Calculated properties

crystal; system; theory; Wiberg bond order from Hg to the ligand's carboxyl O; lowest Wiberg bond order from Hg to water; highest Wiberg bond order from Hg to water
[Hg(C₂HO₄)(H₂O)₅]⁺ cation in water; "octahedral, singlet, ligand bound by 1 carboxyl O, protonated at carboxyl O; ligand, in any protonation state: oxalate"; ωB97M-V/SMD//B3LYP-D4 with no outer waters; 0.16; 0.10; 0.13